DFT results

crystal; space group; system; theory; work function [eV]
BaCaAu2; P4/mmm; (110) surface, slab thickness = 8.0 Å; AM05; 1.9